crystal & system & functional & remark & thermochemical threshold energy at 0 K [eV] \\
\hline
gas-phase dissociative ionization e⁻ + SiF2(NHMe) → SiF2 + NHMe⁺ (rearranged) + 2 e⁻ & - & ωB97M-V//ωB97X-D3(BJ) & not checked against measurements & 8.04 \\
gas-phase ion-pair formation e⁻ + Ge(O)Me2 → Ge(O)Me⁻ + CH3⁺ + e⁻ & - & r2SCAN-D4//ωB97X-D3(BJ) & not checked against measurements & 10.82 \\
SiCl$_{3}$⁻ + CF$_{3}$ channel of dissociative attachment to Si(CF$_{3}$)Cl$_{3}$ in the gas phase & - & PBE0-D3(BJ)//ωB97X-D3(BJ) & not checked against measurements & 0.58 \\
gas-phase dissociative electron attachment e⁻ + MoCpH → MoH⁻ + Cp & - & PBE0-D3(BJ)//ωB97X-D3(BJ) & not checked against measurements; a ground state's spin is unsure & 2.59 \\
gas-phase dissociative electron attachment e⁻ + HfF4(SMe2) → HfF3(SMe2) + F⁻ & - & r2SCAN-D4//ωB97X-D3(BJ) & not checked against measurements & 3.68 \\
gas-phase dissociative ionization e⁻ + Mo(C4H6)(CO)3 → Mo(CO)3 + 1,3-C4H6⁺ + 2 e⁻ & ligand: butadiene & r2SCAN-D4//ωB97X-D3(BJ) & not checked against measurements & 10.95 \\
the gas-phase ion-pair formation e⁻ + Nb(NtBu)(OH)3 → Nb(NtBu)(OH)2⁺ + OH⁻ + e⁻ & - & ωB97M-V//ωB97X-D3(BJ) & not checked against measurements & 10.09 \\
the gas-phase dissociative ionization e⁻ + Al(allyl) → Al + allyl⁺ + 2 e⁻ & - & B2GP-PLYP-D3(BJ)//ωB97X-D3(BJ) & not checked against measurements & 10.60 \\